Computed values

- La2O3 [P-3m1], Sb hopping between interstitial positions, hexagonal, net charge +5: r2SCAN migration energy barrier E_m parallel to the (0 0 1) plane 2.06 eV, upper bound on the 3D migration barrier 3.21 eV
- Co2N [Pnnm], dilute Nb-on-Co substitution (Nb_{Co}): r2SCAN ΔH_sol at saturation 1.50 eV, solute-induced volume change 9.2 Å³ per solute atom
- VB3(111) surface [C2/m], B-terminated, with B and V beneath: r2SCAN work function Φ 4.86 eV
- C40 CrSi2(10-11) surface, Si-terminated, with CrSi beneath, from the bulk band edges: r2SCAN CBM depth below vacuum 4.12 eV